| Compound | Symmetry | Theory | Result |
|---|---|---|---|
| intermetallic Zr₃Zn₂In | P4/mmm | DFT-r2SCAN | occupation n_5p per In atom 2.3; barycentre of the filled part of the In 5p band referenced to the Fermi energy -2.85 eV |
| intermetallic BaMgAlSn₂ | I4̄m2 | DFT-r2SCAN | occupation n_5p per Ba atom 6.0; barycentre of the filled part of the Ba 5p band referenced to the Fermi energy -14.08 eV; occupation n_3p per Al atom 2.3; barycentre of the filled part of the Al 3p band referenced to the Fermi energy -3.53 eV; occupation n_5s per Sn atom 1.6; barycentre of the filled part of the Sn 5s band referenced to the Fermi energy -7.37 eV |
| 6H-perovskite Ba₃O₉Ru₂Y | - | DFT-r2SCAN | occupation n_2p per O atom 5.0; VBM-referenced center of mass of the occupied O 2p partial DOS -3.38 eV |
| palladium gold germanide PdAuGe₂ | P3̄m1 | DFT-r2SCAN | occupation n_4p per Ge atom 2.7; barycentre of the filled part of the Ge 4p band referenced to the Fermi energy -3.64 eV |
| ordered Hf₀.₇₅Zr₀.₂₅Zn₂ | P3m1 | DFT-r2SCAN | occupation n_5d per Hf atom 3.6; barycentre of the filled part of the Hf 5d band referenced to the Fermi energy -1.76 eV; occupation n_4d per Zr atom 3.6; barycentre of the filled part of the Zr 4d band referenced to the Fermi energy -1.64 eV; occupation n_3d per Zn atom 9.9; barycentre of the filled part of the Zn 3d band referenced to the Fermi energy -7.40 eV |
| intermetallic TaRuPd₂ | P4/mmm | DFT-r2SCAN | occupation n_5d per Ta atom 3.7; barycentre of the filled part of the Ta 5d band referenced to the Fermi energy -3.22 eV; occupation n_4d per Ru atom 7.4; barycentre of the filled part of the Ru 4d band referenced to the Fermi energy -2.36 eV; occupation n_4d per Pd atom 9.1; barycentre of the filled part of the Pd 4d band referenced to the Fermi energy -3.72 eV |
| C₅H₆N₂O₄ | C2/c | r2SCAN+rVV10 | occupation n_2p per C atom 2.9; VBM-referenced center of mass of the occupied C 2p partial DOS -3.54 eV; occupation n_1s per H atom 0.7; VBM-referenced center of mass of the occupied H 1s partial DOS -5.01 eV; occupation n_2p per O atom 4.4; VBM-referenced center of mass of the occupied O 2p partial DOS -2.54 eV |
| La₃N₂O | Immm | DFT-r2SCAN | occupation n_2p per N atom 4.0; barycentre of the filled part of the N 2p band referenced to the Fermi energy -2.68 eV |
| thallium rhodium fluoride TlRhF₆ | C2/m | r2SCAN+rVV10 | occupation n_6s per Tl atom 0.7; VBM-referenced center of mass of the occupied Tl 6s partial DOS -6.42 eV; occupation n_6p per Tl atom 0.5; VBM-referenced center of mass of the occupied Tl 6p partial DOS -5.27 eV; occupation n_4d per Rh atom 7.0; VBM-referenced center of mass of the occupied Rh 4d partial DOS -1.97 eV |
| intermetallic FePdPtAg | P4mm | DFT-r2SCAN | occupation n_3d per Fe atom 6.4; barycentre of the filled part of the Fe 3d band referenced to the Fermi energy -3.93 eV; occupation n_4d per Pd atom 9.4; barycentre of the filled part of the Pd 4d band referenced to the Fermi energy -2.95 eV; occupation n_5d per Pt atom 9.1; barycentre of the filled part of the Pt 5d band referenced to the Fermi energy -3.33 eV |
| intermetallic YZn₅ | P6₃/mmc | DFT-r2SCAN | occupation n_4d per Y atom 2.9; barycentre of the filled part of the Y 4d band referenced to the Fermi energy -2.10 eV; occupation n_3d per Zn atom 10; barycentre of the filled part of the Zn 3d band referenced to the Fermi energy -7.66 eV |
| BCNb₂ | Cmcm | DFT-r2SCAN | occupation n_4d per Nb atom 4.0; barycentre of the filled part of the Nb 4d band referenced to the Fermi energy -3.61 eV; occupation n_2p per B atom 2.5; barycentre of the filled part of the B 2p band referenced to the Fermi energy -4.35 eV; occupation n_2p per C atom 3.2; barycentre of the filled part of the C 2p band referenced to the Fermi energy -4.51 eV |
| sodium cerium plutonium sulfide NaCePu₂S₄ | P2/m | DFT-r2SCAN | occupation n_5d per Ce atom 1.9; occupation n_4f per Ce atom 1.2; barycentre of the filled part of the Ce 4f band referenced to the Fermi energy -0.64 eV; occupation n_6d per Pu atom 2.0; occupation n_5f per Pu atom 5.5; barycentre of the filled part of the Pu 5f band referenced to the Fermi energy -0.97 eV |
| intermetallic CaCuAu₄Ga₂ | R3̄m | DFT-r2SCAN | occupation n_3d per Cu atom 9.8; barycentre of the filled part of the Cu 3d band referenced to the Fermi energy -2.55 eV; occupation n_5d per Au atom 9.7; barycentre of the filled part of the Au 5d band referenced to the Fermi energy -4.93 eV; occupation n_4s per Ga atom 1.5; barycentre of the filled part of the Ga 4s band referenced to the Fermi energy -6.49 eV |
| intermetallic Y₂Ni₃ZnSn₄ | P4̄m2 | DFT-r2SCAN | occupation n_4d per Y atom 2.2; barycentre of the filled part of the Y 4d band referenced to the Fermi energy -2.41 eV; occupation n_3d per Ni atom 9.0; barycentre of the filled part of the Ni 3d band referenced to the Fermi energy -1.88 eV; occupation n_3d per Zn atom 9.9; barycentre of the filled part of the Zn 3d band referenced to the Fermi energy -7.85 eV |
| SrSiN2 | I-42d | DFT-r2SCAN | occupation n_3p per Si atom 1.2; VBM-referenced center of mass of the occupied Si 3p partial DOS -4.42 eV; occupation n_2p per N atom 4.7; VBM-referenced center of mass of the occupied N 2p partial DOS -2.46 eV |